Calculated properties

TaNbC [P3m1], -1.5% biaxial strain in the (0001) plane; DFT (PBEsol); cell parameter a 3.056 Å; lattice parameter c 4.979 Å; mass per unit volume 11.79 g/cm³; average nearest-neighbor distance ⟨d_NN⟩ 2.165 Å; minimum first-shell coordination distance d_min of Ta 2.163 Å; longest Ta bond length in the first coordination shell 2.163 Å
orthorhombic ScPb₂NbO₆ [Pmm2], +0.8% uniaxial strain along [010]; DFT (r2SCAN); cell parameter a 4.014 Å; b-axis lattice constant 8.153 Å; lattice parameter c 4.264 Å; mass per unit volume 7.714 g/cm³; average nearest-neighbor distance ⟨d_NN⟩ 2.043 Å; longest Nb bond length in the first coordination shell 2.031 Å
cubic Te [Pm-3m]; DFT (PBE); cell parameter a 3.201 Å; mass per unit volume 6.460 g/cm³; average nearest-neighbor distance ⟨d_NN⟩ 3.201 Å [experiment: Te (hexagonal chains, P3121): density = 6.25 g/cm³ (298 K)]
orthorhombic AgIn₂Sn₂ [Fmm2]; DFT (PBEsol); cell parameter a 3.548 Å; b-axis lattice constant 5.320 Å; lattice parameter c 25.43 Å; mass per unit volume 7.955 g/cm³; average nearest-neighbor distance ⟨d_NN⟩ 3.001 Å
tetragonal Ni₆GaAl [P4/mmm], -1% biaxial strain in the (001) plane; DFT (PBEsol); cell parameter a 3.488 Å; lattice parameter c 7.142 Å; mass per unit volume 8.579 g/cm³; average nearest-neighbor distance ⟨d_NN⟩ 2.466 Å; minimum first-shell coordination distance d_min of Al 2.466 Å; longest Al bond length in the first coordination shell 2.492 Å
trigonal HfSi₅C₃Ge₃ [P3m1]; DFT (PBEsol); cell parameter a 3.055 Å; lattice parameter c 21.70 Å; mass per unit volume 5.424 g/cm³; average nearest-neighbor distance ⟨d_NN⟩ 2.180 Å
monoclinic ZnSiSe₃ [Cm], at 0.5 GPa; rVV10; cell parameter a 14.66 Å; b-axis lattice constant 3.615 Å; lattice parameter c 9.146 Å; mass per unit volume 4.547 g/cm³; average nearest-neighbor distance ⟨d_NN⟩ 2.397 Å; minimum first-shell coordination distance d_min of Si 2.309 Å
LuYNi2In [Amm2], +2% biaxial strain in the (100) plane; DFT (PBEsol); cell parameter a 3.512 Å; b-axis lattice constant 3.899 Å; lattice parameter c 14.25 Å; mass per unit volume 8.441 g/cm³; average nearest-neighbor distance ⟨d_NN⟩ 2.627 Å; minimum first-shell coordination distance d_min of Lu 2.743 Å
monoclinic TaNb₃Se₈ [P2/m]; DFT (r2SCAN); cell parameter a 5.885 Å; b-axis lattice constant 3.491 Å; lattice parameter c 13.13 Å; mass per unit volume 6.720 g/cm³; average nearest-neighbor distance ⟨d_NN⟩ 2.559 Å; lattice angle β of the conventional cell 90.09 deg
monoclinic Ag₅In₄Sn [Cm], -1% biaxial strain in the (010) plane; DFT (r2SCAN); cell parameter a 19.24 Å; b-axis lattice constant 3.130 Å; lattice parameter c 7.125 Å; mass per unit volume 8.653 g/cm³; average nearest-neighbor distance ⟨d_NN⟩ 2.881 Å; minimum first-shell coordination distance d_min of In 2.854 Å
cubic NaTaO3 [Pm-3m], at 8 GPa; DFT (LDA); cell parameter a 3.871 Å; mass per unit volume 7.213 g/cm³; average nearest-neighbor distance ⟨d_NN⟩ 2.096 Å; minimum Ta–neighbor distance d_min 1.935 Å [experiment: NaTaO3 (perovskite type, Pnma) at ambient pressure: density = 7.119 g/cm³ (X-ray cell volume); NaTaO3 (perovskite, Pm-3m) at ambient pressure: a = 3.88 Å]
trigonal RuIrCo [P3m1], -2.25% biaxial strain in the (0001) plane; DFT (PBEsol); cell parameter a 2.584 Å; lattice parameter c 6.390 Å; mass per unit volume 15.83 g/cm³; average nearest-neighbor distance ⟨d_NN⟩ 2.548 Å; minimum first-shell coordination distance d_min of Ir 2.584 Å; longest Ir bond length in the first coordination shell 2.684 Å
rhombohedral SiC [R-3m]; DFT (PBE); cell parameter a 3.101 Å; lattice parameter c 16.03 Å; mass per unit volume 2.992 g/cm³; average nearest-neighbor distance ⟨d_NN⟩ 1.762 Å; minimum Si–neighbor distance d_min 1.913 Å [experiment: SiC (6H + 15R): density = 3.22 g/cm³ (ceramic, hot-pressed, Archimedes water immersion)]
orthorhombic Na₄Mn₄PAs₃ [Pmm2], no spin; DFT (PBEsol); cell parameter a 3.752 Å; b-axis lattice constant 7.488 Å; lattice parameter c 7.194 Å; mass per unit volume 4.662 g/cm³; average nearest-neighbor distance ⟨d_NN⟩ 2.495 Å
orthorhombic BaHfInSi₂ [Cmmm]; DFT (PBE); cell parameter a 10.94 Å; b-axis lattice constant 11.50 Å; lattice parameter c 3.897 Å; mass per unit volume 6.594 g/cm³; average nearest-neighbor distance ⟨d_NN⟩ 2.778 Å
orthorhombic Co₃Ni₂Cu₃Al₈ [Pmm2], at 20 GPa; DFT (PBEsol); cell parameter a 2.780 Å; b-axis lattice constant 5.581 Å; lattice parameter c 11.17 Å; mass per unit volume 6.711 g/cm³; average nearest-neighbor distance ⟨d_NN⟩ 2.393 Å; minimum first-shell coordination distance d_min of Ni 2.382 Å